Simulation summary

clean tungsten (110) surface, ordered monolayer of the amine C6H7N (R-NH2 → RNH2*, R = phenyl), grafting density 4.72 molecules/nm², 2 per simulation cell by rev-vdW-DF2 (remark: this kind of calculation missed its lab check) → d$_{SAM}$ (top uncoated-surface atom to top adsorbate atom, excl. H) 6.1 Å
TiO$_2$ (anatase, (101) surface, no adsorbates), ordered monolayer of the alcohol C4H10O (R-OH → RO* + H*, R = butyl, H* on a surface anion), grafting density 2.58 molecules/nm², 1 per simulation cell by rev-vdW-DF2 (remark: this kind of calculation missed its lab check; protons moved, so the layer isn't quite the equation's product) → d$_{SAM}$ (top uncoated-surface atom to top adsorbate atom, excl. H) 2.8 Å
clean (-111) surface of monoclinic HfO$_2$, ordered monolayer of the carboxylic acid C19H38O2 (R-COOH → RCOO* + H*, R = octadecyl, H* on a surface anion), grafting density 2.29 molecules/nm², 1 per simulation cell by rev-vdW-DF2 (remark: this kind of calculation missed its lab check) → d$_{SAM}$ (top uncoated-surface atom to top adsorbate atom, excl. H) 10.6 Å
clean copper (100) surface, ordered monolayer of the carboxylic acid C19H38O2 (R-COOH → RCOO* + ½ H2, R = octadecyl), grafting density 3.94 molecules/nm², 1 per simulation cell by rev-vdW-DF2 (remark: this kind of calculation missed its lab check) → d$_{SAM}$ (top uncoated-surface atom to top adsorbate atom, excl. H) 17.8 Å